Calculated properties

With DFT (r2SCAN), we obtain for the (30-1) surface of ZnZr6N3 (P2_1/m) an E_surf of 1.70 J m-2. With r2SCAN+rVV10, we obtain for the (102) surface of AgZn2InPo4 (I-42m) an E_surf of 0.35 J m-2. Calculations on the (112) surface of BaZn11 (I4_1/amd) with DFT (r2SCAN) yield an E_surf of 1.06 J m-2. With DFT (r2SCAN), we obtain for the (010) surface of ordered Ta3W1.5Mo0.5 (P2_1/m) an E_surf of 2.92 J m-2. Calculations on the (130) surface of LiBa4CaSi8B4O28 (Cm) with DFT (r2SCAN) (remark: perhaps lowered by a distortion) yield an E_surf of 0.96 J m-2. Calculations on the (101) surface of Ga16Ge8SeS7 (I-4) with DFT (r2SCAN) (remark: may be polar) yield an E_surf of 0.80 J m-2. With r2SCAN+rVV10, we obtain for the (21-34) surface of Pb2SeS (R-3m) an E_surf of 0.43 J m-2. With DFT (r2SCAN), we obtain for the (01-12) surface of Fe3Co4Ge2 (P-3m1) an E_surf of 2.43 J m-2.